DFT results

r²SCAN+U run on MgVICl3 (space group C2/m) finished: crystal density = 3.16 g/cc, signed distance to the hull of all other phases (positive above) = 22 meV/atom
r²SCAN+rVV10 run on In2ZrBr6 (space group No. 87) finished: crystal density = 4.70 g/cc, signed distance to the hull of all other phases (positive above) = 5 meV/atom, cohesive energy per atom = 3.48 eV atom⁻¹
PBE run on WOsB8 (space group No. 51) finished: crystal density = 9.37 g/cc, signed distance to the hull of all other phases (positive above) = 74 meV/atom, cohesive energy per atom = 6.81 eV atom⁻¹, N(E_F) = 0.21 per eV per atom
r2SCAN run on T-yttrium niobate finished: crystal density = 5.50 g/cc, cohesive energy per atom = 7.11 eV atom⁻¹; vs experiment: density 5.7 g/cm³ (fergusonite, tetragonal, natural mineral)
r2SCAN run on AgNbSe2 (space group No. 194) finished: crystal density = 7.45 g/cc, signed distance to the hull of all other phases (positive above) = 117 meV/atom, cohesive energy per atom = 4.23 eV atom⁻¹
r2SCAN run on Li3LuSb2 (space group No. 164) finished: crystal density = 5.89 g/cc, signed distance to the hull of all other phases (positive above) = -8 meV/atom, cohesive energy per atom = 3.27 eV atom⁻¹
PBE run on HfTa2V6 (space group No. 164) finished: crystal density = 10.05 g/cc, signed distance to the hull of all other phases (positive above) = 24 meV/atom, cohesive energy per atom = 6.17 eV atom⁻¹, N(E_F) = 1.92 per eV per atom
r2SCAN run on cubic perovskite CsCaF3 (space group Pm-3m) finished: crystal density = 4.15 g/cc, signed distance to the hull of all other phases (positive above) = -11 meV/atom, cohesive energy per atom = 4.81 eV atom⁻¹
r²SCAN+rVV10 run on Ba2Ca2As2O (space group I4/mmm) finished: crystal density = 4.65 g/cc, signed distance to the hull of all other phases (positive above) = -70 meV/atom, cohesive energy per atom = 4.55 eV atom⁻¹
r²SCAN+U run on NaTiF4 (space group No. 14) finished: crystal density = 3.06 g/cc, signed distance to the hull of all other phases (positive above) = -24 meV/atom
PBE run on SiBCP (space group No. 160) finished: crystal density = 3.05 g/cc, signed distance to the hull of all other phases (positive above) = 42 meV/atom, cohesive energy per atom = 5.81 eV atom⁻¹, N(E_F) = 0.05 per eV per atom
PBE run on iron trifluoride (FeF3) (space group No. 221) finished: crystal density = 3.18 g/cc, cohesive energy per atom = 4.29 eV atom⁻¹; vs experiment: FeF3 (R-3c): density 3.52 g/cm³ (293 K), cohesive energy 4.25 eV per atom (heats of formation)
r2SCAN run on NaVTeO6 (space group P21) finished: crystal density = 4.56 g/cc, signed distance to the hull of all other phases (positive above) = 89 meV/atom, cohesive energy per atom = 4.51 eV atom⁻¹
r²SCAN+U run on Mg2Mn2CrO8 (space group No. 12) finished: crystal density = 3.96 g/cc, signed distance to the hull of all other phases (positive above) = 78 meV/atom
r²SCAN+rVV10 run on TlCuMn2Te4 (space group No. 44) finished: crystal density = 7.04 g/cc, signed distance to the hull of all other phases (positive above) = 101 meV/atom, cohesive energy per atom = 3.21 eV atom⁻¹, N(E_F) = 0.32 per eV per atom
r²SCAN+U run on RbLiMnI4 (space group No. 82) finished: crystal density = 3.63 g/cc, signed distance to the hull of all other phases (positive above) = 15 meV/atom
r2SCAN run on cubic SZO finished: crystal density = 5.29 g/cc, signed distance to the hull of all other phases (positive above) = 40 meV/atom; vs experiment: density 5.48 g/cm³ (cubic, theoretical density)
r2SCAN run on SrCoCuP2 (space group P4/nmm) finished: crystal density = 5.31 g/cc, signed distance to the hull of all other phases (positive above) = 37 meV/atom, cohesive energy per atom = 4.18 eV atom⁻¹, N(E_F) = 0.42 per eV per atom
PBE run on BaCr2Cl6 (space group No. 63) finished: crystal density = 3.20 g/cc, signed distance to the hull of all other phases (positive above) = 88 meV/atom, cohesive energy per atom = 3.57 eV atom⁻¹, N(E_F) = 0.22 per eV per atom
PBE run on KPtTe2 (space group No. 12) finished: crystal density = 6.16 g/cc, signed distance to the hull of all other phases (positive above) = 97 meV/atom, cohesive energy per atom = 3.37 eV atom⁻¹, N(E_F) = 0.20 per eV per atom
r2SCAN run on YAu4 (space group No. 87) finished: crystal density = 15.21 g/cc, signed distance to the hull of all other phases (positive above) = -13 meV/atom, cohesive energy per atom = 4.18 eV atom⁻¹, N(E_F) = 0.30 per eV per atom
r²SCAN+rVV10 run on sulvanite-type copper vanadium selenide finished: crystal density = 5.47 g/cc, signed distance to the hull of all other phases (positive above) = -103 meV/atom, cohesive energy per atom = 4.07 eV atom⁻¹
r²SCAN+rVV10 run on Sn2Ta2O3F8 (space group No. 2) finished: crystal density = 5.97 g/cc, signed distance to the hull of all other phases (positive above) = 11 meV/atom, cohesive energy per atom = 5.60 eV atom⁻¹
r2SCAN run on Co3Ir (space group No. 194) finished: crystal density = 13.00 g/cc, signed distance to the hull of all other phases (positive above) = 16 meV/atom, cohesive energy per atom = 5.31 eV atom⁻¹, N(E_F) = 0.76 per eV per atom